| Compound | Symmetry | System | Method | Remark | Result |
|---|---|---|---|---|---|
| CrRh3 | Pm-3m | (111) surface, 4.3 Å film | r²SCAN+rVV10 | doubtful | calculated E$_{gap}$ 0.00 eV |
| In$_{4}$O$_{9}$PZn$_{4}$ | Cm | dopants far apart | PBEsol+U | - | total magnetization of the cell 1.998 μB; maximum local spin moment 0.330 μB |